HSE06 run on Ga2AlBN4 (P3m1) finished: B0 = 225 GPa
N12 run on CdHg6Se5Te2 (R3m) finished: B0 = 43 GPa
PET-MAD-S 1.6 (machine-learned potential) run on Au1 P1 Sr2 (Fm-3m) finished: B0 = 47 GPa
HSE06 run on Mo3B4 (Immm) finished: B0 = 337 GPa
PBEsol run on Sc2Zn4AlGa3 (C222) finished: B0 = 90 GPa
rVV10 run on Ga2AlB2N5 (Imm2) finished: B0 = 224 GPa
EAM (force field) run on Au1 Co1 Fe3 Ti1 (R3m) finished: B0 = 187 GPa
PET-OMat-S (machine-learned potential) run on Ge1 Hf4 In1 N2 (P-6m2) finished: B0 = 152 GPa
PET-MAD-S 1.6+D3(BJ) (machine-learned potential) run on Ga3Al4As7 (R3m) finished: B0 = 69 GPa
HSE06 run on As1 Nb1 Ru1 (F-43m) finished: B0 = 212 GPa
PBEsol run on Al1 Fe6 Ge1 (P4/mmm) finished: B0 = 200 GPa
PBEsol run on KSr2InBr6 (R3) finished: B0 = 18 GPa
PBEsol run on MgCd2As2 (P-3m1) finished: B0 = 60 GPa
optPBE-vdW run on CaPb2SnTe4 (P2/m) finished: B0 = 38 GPa
PBEsol run on Te4 Zr1 (P4/mcc) finished: B0 = 31 GPa
PBEsol run on Mg1 S2 Se1 Zn2 (P3m1) finished: B0 = 66 GPa